Computed values

Within DFT-PBE, In2SbP (P-4m2, no. 115) is found to have a mixing energy relative to InP and InSb in the F-43m structure of 50.55 meV atom⁻¹.
Within DFT-PBEsol, carbon (Fd-3m, no. 227) is found to have a unit-cell edge length a of 3.557 angstrom, a density of 3.546 g/cm^3, a ⟨dNN⟩ of 1.540 angstrom, a shortest C nearest-neighbour distance of 1.540 angstrom and a longest C–neighbour distance in the first coordination sphere of 1.540 angstrom. Experiment gives it a = 3.568 Å (diamond, 293 K) and a density of 3.52 g/cm³ (diamond, natural).
Within optB86b-vdW, ScInN2 (R-3m) (remark: without LO-TO splitting) is found to have an ω_max(Γ) of 577 cm^-1.
AgNb3 (Cmmm, no. 65) was studied in DFT-r2SCAN, where its cell volume per atom equals 17.8 Å³/atom.